Simulation summary

Within DFT-r2SCAN, Ba3Tl2I8 in C2 is found to have a calculated direct gap Eg^dir of 3.65 eV.

Within DFT-r2SCAN, BiLaO2Cl2 in Pmma is found to have a calculated direct gap Eg^dir of 4.54 eV.